Computed values

According to r2SCAN on a learned potential's paths, lanthanum vacancy (V_La) diffusion in In1 La1 O3 in No. 185 (ion charge: 3, path: the easiest) has an E_mig of 2.64 eV.